crystal & symmetry & functional & remark & mixing enthalpy with respect to Cm Si$_{3}$C$_{2}$ and Cm Ge$_{3}$C$_{2}$ [meV per atom] \\
\hline
SiGe$_{2}$C$_{2}$ & Cm, #8 & DFT-PBEsol & doubtful: it includes the strain energy of another functional's geometry & 119.4 \\